Calculated properties

interstitial Cu at the Σ5 (210)[001] symmetric tilt grain boundary in diamond-cubic Si, q = 0, areal solute density of 1 per 0.99 nm² by r2SCAN (remark: not checked against measurements) => energy change on moving the solute from an interstitial site in bulk Si to the most stable segregation site -0.43 eV